Computed values

* Mg2Ni12P7 (magnesium nickel phosphide) (space group P-3, trigonal): r2SCAN width of hyperbolic range 0.00 eV, mean interband ε2 from 800 to 2500 nm 37
* intermetallic Cu5In (space group P-62m, hexagonal): r2SCAN width of hyperbolic range 0.00 eV, mean interband ε2 from 800 to 2500 nm 27
* intermetallic Ca2Cu2Al3 (space group C2/m, monoclinic): r2SCAN width of hyperbolic range 0.00 eV, mean interband ε2 from 800 to 2500 nm 27
* intermetallic HfNi6Sn (space group P4/mmm, tetragonal): r2SCAN width of hyperbolic range 0.00 eV, mean interband ε2 from 800 to 2500 nm 47
* intermetallic BaMg3Ag2 (space group P6/mmm, hexagonal): r2SCAN width of hyperbolic range 0.00 eV, mean interband ε2 from 800 to 2500 nm 42
* LuNiAl2 (space group Cmcm): r2SCAN width of hyperbolic range 0.00 eV, mean interband ε2 from 800 to 2500 nm 28
* CuAu2Zn4 (space group R-3m): r2SCAN width of hyperbolic range 0.00 eV, mean interband ε2 from 800 to 2500 nm 48
* NiPd3Sb2 (space group Ibam): r2SCAN width of hyperbolic range 0.00 eV, mean interband ε2 from 800 to 2500 nm 32
* Pt8Zn2Ge (space group C2/m): r2SCAN width of hyperbolic range 0.00 eV, mean interband ε2 from 800 to 2500 nm 51
* Rh3Cu (space group C2/m): r2SCAN width of hyperbolic range 0.00 eV, mean interband ε2 from 800 to 2500 nm 104
* intermetallic Y2AgAl (space group P4/mmm, tetragonal): r2SCAN width of hyperbolic range 0.00 eV, mean interband ε2 from 800 to 2500 nm 16
* Pd2La2SiAs (space group P-6m2, hexagonal): r2SCAN width of hyperbolic range 0.09 eV, mean interband ε2 from 800 to 2500 nm 25
* Ta8W2Mo (space group C2/m): r2SCAN width of hyperbolic range 0.00 eV, mean interband ε2 from 800 to 2500 nm 40
* Ca2PdSi3 (calcium palladium silicide) (space group P6/mmm, hexagonal): r2SCAN width of hyperbolic range 0.00 eV, mean interband ε2 from 800 to 2500 nm 14
* intermetallic ZrNb4Mo (space group C2/m, monoclinic): r2SCAN width of hyperbolic range 0.00 eV, mean interband ε2 from 800 to 2500 nm 58
* GaHf3N2 (gallium hafnium nitride) (space group P63/mmc, hexagonal): r2SCAN width of hyperbolic range 0.00 eV, mean interband ε2 from 800 to 2500 nm 40
* intermetallic NbPd14Ag (space group P4/mmm, tetragonal): r2SCAN width of hyperbolic range 0.00 eV, mean interband ε2 from 800 to 2500 nm 63
* intermetallic BaMg2PtZn (space group I4mm, tetragonal): r2SCAN width of hyperbolic range 0.00 eV, mean interband ε2 from 800 to 2500 nm 47
* CaFeO3 (space group Pnma): r2SCAN+U width of hyperbolic range 0.00 eV, mean interband ε2 from 800 to 2500 nm 6.4
* MoNi12Ge3 (molybdenum nickel germanide) (space group P4/mmm, tetragonal): r2SCAN width of hyperbolic range 0.00 eV, mean interband ε2 from 800 to 2500 nm 55
* Sc2PtGa8 (space group P4/mmm): r2SCAN width of hyperbolic range 0.00 eV, mean interband ε2 from 800 to 2500 nm 37
* Sr2Pd6AuSb (space group C2/m): r2SCAN width of hyperbolic range 0.00 eV, mean interband ε2 from 800 to 2500 nm 28
* Ca2TaPt3Ge4 (calcium tantalum platinum germanide) (space group P-4m2, tetragonal): r2SCAN width of hyperbolic range 0.00 eV, mean interband ε2 from 800 to 2500 nm 29
* intermetallic Sc5Mg4Au (space group P4/mmm, tetragonal): r2SCAN width of hyperbolic range 0.00 eV, mean interband ε2 from 800 to 2500 nm 23
* Bi2Y6Sb3Te (space group C2/m, monoclinic): r2SCAN+rVV10 width of hyperbolic range 0.00 eV, mean interband ε2 from 800 to 2500 nm 4.2
* intermetallic Y3Ir2Ag (space group P4/mmm, tetragonal): r2SCAN width of hyperbolic range 0.00 eV, mean interband ε2 from 800 to 2500 nm 30
* SrAuZn2In (space group I4mm): r2SCAN width of hyperbolic range 0.00 eV, mean interband ε2 from 800 to 2500 nm 28
* intermetallic YAu8Ga2 (space group C2/m, monoclinic): r2SCAN width of hyperbolic range 0.00 eV, mean interband ε2 from 800 to 2500 nm 48
* intermetallic YPtGa4 (space group Cmcm, orthorhombic): r2SCAN width of hyperbolic range 0.00 eV, mean interband ε2 from 800 to 2500 nm 41
* CuIn2Se4 (space group C2/m): r2SCAN+rVV10 width of hyperbolic range 0.33 eV, mean interband ε2 from 800 to 2500 nm 6.9
* HfPdAu (space group I4mm): r2SCAN width of hyperbolic range 0.00 eV, mean interband ε2 from 800 to 2500 nm 8.5
* intermetallic Ba2Mg3Zn4 (space group Cmce, orthorhombic): r2SCAN width of hyperbolic range 0.00 eV, mean interband ε2 from 800 to 2500 nm 53